Calculated properties

Crystal  Space group  Case  Functional  Remark  Result
a-Al$_2$O$_3$ (7.2 OH/nm²)  -  reaction SiH3(nBu) → SiH2(nBu)* + H* (SiH3(nBu) = butylsilane), cell footprint 1.11 nm²  r²SCAN+rVV10  one patch of a glass that a learned potential made; the slab has a lower form  Si–O separation at the saddle point for the bond that forms 1.75 Å; H–Al separation at the saddle point for the bond that forms 1.61 Å; Si–H separation at the saddle point for the bond that breaks 2.11 Å; lower bound on the imaginary frequency of the transition state 56 1/cm
the reaction (CH3)3CN* → CH3C(CH2)(CH3)N* + H* on Si-terminated tetragonal WSi2(112)  -  -  r²SCAN+rVV10//rev-vdW-DF2  the same calculation in rev-vdW-DF2 missed its lab check  E$_{TS}$ − E$_{IS}$, with the adsorbed reactant as initial state 1.56 eV
aqueous [Ni(C3H5O3)(H2O)4]⁺  -  octahedral, triplet, ligand bound by 1 alcohol OH and 1 carboxyl O, protonated at coordinated alcohol O; ligand, in any protonation state: L-lactate  ωB97M-V/SMD//B3LYP-D4 with no outer waters  -  partial charge on Ni from IAO population analysis 1.40 e; intrinsic atomic orbital charge on the L-lactate ligand -0.77 e; average net charge per water ligand from IAO population analysis 0.09 e; charge of the most positive hydrogen atom in the intrinsic atomic orbital basis 0.436 e; spin population at the Ni center 1.78
amorphous SiO$_2$ with a surface OH density of 4.1 nm⁻²  -  band of the bend of OH bonded to Si (mixed with the torsion of OH bonded to Si; the 3rd highest in wavenumber of 3 such; one mode per cell) at the reacting site after the step O-H* + SiMe2(NMe2)2 → O-SiMe(NMe2)2* + CH4, cell covering 1.5 square nanometres  r²SCAN+rVV10  such values missed their lab check in r2SCAN+rVV10; one small patch, and a learned potential made the glass; the product may have lower forms  ν̃_harm 951 1/cm
Al$_{0.67}$Sc$_{0.33}$N in the NaCl (B1) structure containing 16.7% gadolinium on the metal sites  -  zero stress, one Al$_{24}$Sc$_{16}$Gd$_8$N$_{48}$ special quasirandom structure (SQS)  LDA  not checked against measurements  unit-cell parameter a 4.361 Å
clean Ru(0001) surface  -  reaction Hf(NMe2)4 → C8H23HfN4* + H* (by C-H scission; Hf(NMe2)4 = tetrakis(dimethylamido)hafnium) at a full inhibitor layer of hexafluoroacetylacetone (enol) (bound by Hhfac → C5HO2F6* + ½ H2; 2.5 per nm²), less one molecule per cell,, cell footprint 1.57 nm²  optB88-vdW//r²SCAN+rVV10  not checked against measurements  TS energy relative to separated reactants -1.49 eV; ΔE‡ (from the adsorbed state) 0.21 eV; E$_{TS}$(inhibited) − E$_{TS}$(uninhibited), each at its best site 1.23 eV; adsorbed-product state energy with respect to the isolated reactants -2.04 eV
gas-phase reaction ZnH(OtBu) → Zn(OtBu) + H  -  -  a collision-limit estimate on r²SCAN-D4//PBE0-D3(BJ)  not checked against measurements  upper limit of log10 k∞ (k∞ in s⁻¹) at 200 °C -20.0; upper limit of log10 k∞ (k∞ in s⁻¹) at 300 °C -13.6; upper limit of log10 k∞ (k∞ in s⁻¹) at 400 °C -9.1
Hf$_3$Ni$_7$  P$\bar{1}$, #2  r2SCAN-relaxed structure, a < b < c  GGA-PBEsol  -  resistivity times electron mean free path (same λ for all states, from the directional mean of the conductivity) 21.1 ×10⁻¹⁶ Ω m²
bare Mo(110) surface  -  ordered monolayer of the amine C6H7N (R-NH2 → RNH2*, R = phenyl), 4.09 molecules/nm², 2 per cell  rev-vdW-DF2  not checked against measurements  SAM formation energy per molecule vs the unfunctionalized surface and gas-phase precursor (negative if exothermic) -1.20 eV; reaction energy per unit area relative to the uncoated surface and gas-phase molecules (negative = favorable) -4.9 eV/nm²; Φ$_{bare}$ 4.85 eV
rhombohedral YOF  R$\bar{3}$m, #166  carbon at the oxygen position (C$_{O}$)  r²SCAN with HSE06 band edges  a charge may not be stable; such peaks were too low in GaN  emission maximum assuming radiative electron capture by a center of charge +2 2.05 eV
tetragonal rutile SnO$_2$  -  gallium at the tin position (Ga$_{Sn}$), defects of charge -1 at 1×10²⁰ cm⁻³, no scattering by free electrons or holes, mean over crystal directions  PBEsol (partly with r²SCAN force constants) + T-matrix and Boltzmann transport  the same calculation in r2SCAN missed its lab check on dopants that give free carriers; the defect's scattering is probably a little low  κ$_{lat}$ at 300 K with boundary scattering (L = 20 nm) 10.3 W m⁻¹ K⁻¹; κ$_{lat}$ at 300 K with boundary scattering (L = 100 nm) 19.0 W m⁻¹ K⁻¹; κ$_{lat}$ at 300 K with boundary scattering (L = 1000 nm) 28.9 W m⁻¹ K⁻¹
β-Si3N4(0001) with 6.0 NH2 and 6.0 NH per nm²  -  band of the antisymmetric N-H stretch of weakly hydrogen-bonded NH2 bonded to Si (2 modes per cell) at the reacting site after the step N-MoF5* + N2H4 → N-MoF4(NHNH2)* + HF (earlier: MoF6 binds at N-H and loses F as HF; one surface proton had also moved), 1.5 nm² cell  GGA-PBEsol  not checked against measurements; the product may have lower forms; rough, from few k-points  IR intensity per cell summed over both in-plane directions 130 km/mol
aqueous conversion of [ReO3(HO2)(H2O2)(H2O)] (distorted octahedral, singlet, ligand bound by 1 O and 1 OH, protonated at O ×2 and coordinated O) to [ReO2(HO2)(O2)] (trigonal bipyramidal, singlet, ligand bound by 3 O, protonated at O)  -  balanced by liquid water; ligand, in any protonation state: peroxide  PBE0-D3(BJ)/SMD//B3LYP-D4 with no outer waters  not checked against measurements  standard Gibbs free energy change at 25 °C -24.4 kJ mol⁻¹
reaction Al(Me-amd)Cl2* → Al(Me-amd)Cl* + Cl* on Al-terminated RuAl(100)  -  Me-amd: N,N'-dimethylacetamidinate  r²SCAN+rVV10//rev-vdW-DF2  this method puts whole depositions too far uphill  ΔE$_{rxn}$ (species adsorbed separately) 0.77 eV
hydrogen-passivated Si(100)-2×1 surface with one hydrogen atom on each dimer atom  -  etch step (*Si)2(*SiH)SiF + HF(g) + H2O(g) → (*Si)(*SiH)SiF2 + *SiH + H2O(g) (HF breaking the Si-Si back bond, with H2O as the proton's relay; biaxially strained by -2%), computational cell spanning 1.14 nm² in the surface plane  r²SCAN+rVV10  its k-points omit Γ, so the gap may be too wide  calculated thin-slab bandgap (before the etch step, surface states included) 1.61 eV; calculated band gap E$_g$ of the thin slab after reaction (surface states included, any gas-phase product removed) 1.65 eV
the gas-phase dissociative ionization e⁻ + Zr(vinyl)(OMe)3 → Zr(OMe)3⁺ + C2H3 + 2 e⁻  -  -  PBE0-D3(BJ)//ωB97X-D3(BJ)  not checked against measurements  thermochemical onset at 0 K 9.19 eV